RPBE ΔSCF on r²SCAN+rVV10 geometries run on clean (111) surface of rhodium, surface Rh atom (bonded to 9 Rh, and to Cl and Al of the adsorbate; 0.1 Å above the adsorbate-free surface's top heavy atom; one of 2 alike) beside intact adsorbed AlCl3, coverage 1.01 per nm² (remark: its lab check passed, but had no case like this; at best metastable, as a reacted form is lower) finished: core-level Rh 3d5/2 binding energy (from the Fermi level, calibrated to one measured line) = 306.98 eV, core-level Rh 3d5/2 binding-energy shift (relative to the substrate's own line) = -0.24 eV